{"compound": "VMoS2Se2", "space_group": "P-6m2", "system": "neutral Se vacancy, 24-atom cell", "method": "optB88-vdW", "electronic density of states near the Fermi level (within about 0.4 eV) [states/eV per atom]": 0.263, "net μ_spin per cell [μB]": 0.001, "maximum spin magnetic moment on a single atom [μB]": 0.002}
{"compound": "VSi3C4", "space_group": "P3m1, #156", "system": "neutral Si-site vacancy (v_Si) (site 2 of 3), 32-atom cell", "method": "r²SCAN", "electronic density of states near the Fermi level (within about 0.4 eV) [states/eV per atom]": 0.239, "spin polarization near E_F [%]": 26.40, "net μ_spin per cell [μB]": 2.132, "maximum spin magnetic moment on a single atom [μB]": 0.663}
{"compound": "A15 V3Si", "space_group": "Pm-3n", "system": "Mo substituting for V, 1 in 24", "method": "optB88-vdW", "electronic density of states near the Fermi level (within about 0.4 eV) [states/eV per atom]": 1.239}
{"compound": "BaHfGe2Cl", "space_group": "Cc, #9", "method": "MS2", "electronic density of states near the Fermi level (within about 0.4 eV) [states/eV per atom]": 0.376}
{"compound": "AgAl", "space_group": "P3m1", "system": "Zn substituting for Al (site 3 of 4), 25% Zn", "method": "r²SCAN", "electronic density of states near the Fermi level (within about 0.4 eV) [states/eV per atom]": 0.297}
{"compound": "W2NbS4Se2", "space_group": "Cm, #8", "system": "Cl substitutional on S (Cl_S) (site 3 of 4), 8.33% Cl", "method": "PBE+D3(BJ)", "electronic density of states near the Fermi level (within about 0.4 eV) [states/eV per atom]": 0.228}
{"compound": "HfZr2N3", "space_group": "P-3m1", "system": "Na substituting for Hf, 12.5% Na", "method": "PBE", "electronic density of states near the Fermi level (within about 0.4 eV) [states/eV per atom]": 0.298}
{"compound": "face-centered cubic Sc", "method": "LDA (VWN)", "remark": "doubtful: the k-mesh, or the interpolation on it, may be too coarse", "electronic density of states near the Fermi level (within about 0.4 eV) [states/eV per atom]": 1.784}